Simulation summary

With HISS, we obtain for interstitial O near the SiO₂/GaN interfaces on both polar faces (5.1 Å into the GaN from interface 2, the N face, (000-1), of GaN against SiO2, bonded to 4 Ga at charge +2, bonded to 3 Ga at charge -2) (remark: one site in one model; includes a wider rearrangement of the stack; the defect moves or rebonds away from this site; the same calculation in HSE06 missed its lab check) a (+2/+1) charge transition level above the VBM of GaN of 1.93 eV and a (+1/0) charge transition level above the VBM of GaN of 2.04 eV.
With HISS, we obtain for F on N's site with added H near the interface of Si3N4 on the polar faces of GaN (3.2 Å into the GaN from interface 1, the Ga face, (0001), of GaN against Si3N4) (remark: one site in one model; its depth differs with its charge; the same calculation in HSE06 missed its lab check) a (+3/+1) charge transition level above the VBM of GaN of 1.70 eV.